Computed values

Compound  Symmetry  Case  Theory  Volume [Å^3/atom]
NbMoS3Se  P3m1  -1.2% biaxial strain in the (10-10) plane  GFN1-xTB (tight binding)  17.0